DFT results

- Ag2GaAlSe4 in I-4, electrons as charge carriers: HSE06 with spin–orbit coupling Seebeck coefficient at 900 K (doping 1e+18 per cm³) -397 μV/K, Seebeck coefficient at 900 K (doping 1e+19 per cm³) -209 μV/K, Seebeck coefficient at 900 K (doping 1e+20 per cm³) -73 μV/K
- HgIn2S4 in Fd-3m, electrons: r²SCAN with spin–orbit coupling Seebeck coefficient at 900 K (doping 1e+18 per cm³) -335 μV/K, Seebeck coefficient at 900 K (doping 1e+19 per cm³) -164 μV/K
- Cu2Ga2Te3S in C2, electrons as charge carriers: HSE06 with spin–orbit coupling Seebeck coefficient at 900 K (doping 1e+18 per cm³) -539 μV/K, Seebeck coefficient at 900 K (doping 1e+19 per cm³) -349 μV/K, Seebeck coefficient at 900 K (doping 1e+20 per cm³) -190 μV/K, Seebeck coefficient at 900 K (doping 1e+21 per cm³) -93 μV/K
- TaRhGe in Pnma, hole transport: r²SCAN with spin–orbit coupling (remark: The undoped crystal's own electrons and holes change the coefficient by 10 μV/K or more up to 10²¹ per cm³ at 300 K, up to 10²¹ at 600 K and up to 10²¹ at 900 K, and the second set's often at heavier doping and lower temperature too. Those values hang on the overlap, and on giving electrons and holes the same relaxation time. HSE06 gives these bands no gap) Seebeck coefficient at 900 K (doping 1e+18 per cm³) 4 μV/K, Seebeck coefficient at 900 K (doping 1e+19 per cm³) 4 μV/K, Seebeck coefficient at 900 K (doping 1e+20 per cm³) 6 μV/K, Seebeck coefficient at 900 K (doping 1e+21 per cm³) 24 μV/K